DFT results

LDA predicts that RuPd (P-3m1, trigonal) has a formation energy from the elements of 0.0 eV atom⁻¹.